DFT results

| crystal | system | method | remark | band position (harmonic approximation) [1/cm] |
|---|---|---|---|---|
| amorphous SiO2 slab bearing 4.1 OH per square nanometer of surface | band of the Hf-N stretch of N bonded to two C and Hf (mixed with the N-C stretch of CH3 bonded to N; one mode per cell) at the reacting site before the step (O)2Hf(NEtMe)2* + H2O → (O)2Hf(NEtMe)(OH)* + HNEtMe (earlier: Hf(NEtMe)4 binds at O-H and loses NEtMe as HNEtMe, then the grafted group loses NEtMe as HNEtMe to another O-H), 1.5 nm² per periodic cell | rev-vdW-DF2 | such values missed their lab check in r2SCAN+rVV10; one small patch, and a learned potential made the glass | 523 |